{"compound": "ordered Ga₀.₇₅Al₀.₂₅N", "space_group": "Pmn2₁", "method": "r2SCAN meta-GGA", "Fröhlich coupling α of the electrons": 0.53, "binding of the electrons' large polaron [meV]": 50.4, "mass of the electrons' large polaron [mₑ]": 0.255, "Fröhlich coupling α of the holes": 1.29, "binding of the holes' large polaron [meV]": 124.5, "mass of the holes' large polaron [mₑ]": 2.286}